Computed values

The initial uptake of bis(cyclopentadienyl)ruthenium with no inhibitor on (100) face of Cu₂O with 5.6 bridging OH groups per square nanometer, as a model of natively oxidized copper, against amorphous SiO₂ with 4.1 OH groups per square nanometer (precursor pressure of 10 Pa) was studied in transition-state theory on r2SCAN+rVV10 (no better than guessing on published processes) (remark: this method missed its lab check on sticking probabilities; first steps on ideal surfaces, not a film's selectivity; one patch of a glass that a learned potential made; the slab has a lower form; this approach missed its lab check on selectivity; uptake on oxidised Cu is rough), where its log10 of the uptake rate on oxidised Cu over that on SiO2 (150 °C) equals 7.6, its log10 of the uptake rate on oxidised Cu over that on SiO2 (250 °C) equals 5.3 and its log10 of the uptake rate on oxidised Cu over that on SiO2 (350 °C) equals 3.8.